First-principles data

At the RPBE level, a single Cu adatom at a B step (with a triangular microfacet), with Co in every second site of its edge, of Cu(111) (remark: the same calculation in r2SCAN+rVV10 missed its lab check on barriers; the added element's arrangement is assumed) shows a hopping barrier on the upper terrace of 0.059 eV, a hopping barrier along the step's foot of 0.306 eV, a barrier for descending the step by a hop, from its upper edge of 0.308 eV, a Ehrlich-Schwoebel barrier by a hop (descent saddle less terrace saddle) of 0.145 eV, a barrier for descending the step by exchange, from its upper edge of 0.145 eV and a Ehrlich-Schwoebel barrier by exchange (descent saddle less terrace saddle) of -0.018 eV.